Computed values

OH-terminated amorphous Al2O3 (7.2 OH nm⁻²), surface Al atom (bonded to 5 O, and to O of the adsorbate; 1.9 Å below the adsorbate-free surface's top heavy atom) beside intact adsorbed acetic acid, 0.90 nm⁻² coverage
functional: r2SCAN+rVV10
remark: one small patch, and a learned potential made the glass; the surface is metastable, as it has a lower form
shortest bond length Al-O: 1.81 Å
longest bond length Al-O: 2.21 Å
bond length Al-O (to the adsorbate): 1.90 Å